Calculated properties

| formula | space group | system | functional | average transverse strain [%] |
|---|---|---|---|---|
| In3Ga3AlSb7 | R3m | -3% uniaxial strain along [0001] | PBE | 0.698 |